DFT results

1. ScAgTe2 (P-3m1), (10-10) surface, 10.8 Å film: HSE06 computed band-gap energy 1.20 eV
2. PbSr4Se5 (I4/m): r²SCAN+rVV10 computed band-gap energy 2.49 eV
3. CoUSr2O6 (Fm-3m): PBEsol (remark: doubtful) computed band-gap energy 0.00 eV
4. Pt2SSe2Te (P21): HSE12+SOC computed band-gap energy 1.94 eV
5. GaCuAuSc (1 1 0) surface (F-43m), slab thickness = 6.7 Å: r²SCAN+SOC computed band-gap energy 0.00 eV
6. InGa3BP5 (R3m): HISS computed band-gap energy 1.23 eV
7. CoLaC (0 1 0) surface (P2_1/c), slab thickness = 9.4 Å: PBEsol computed band-gap energy 0.00 eV
8. BaAs2Te2Se6 (P-1), (110) surface, 13.0 Å film: HSEsol computed band-gap energy 1.47 eV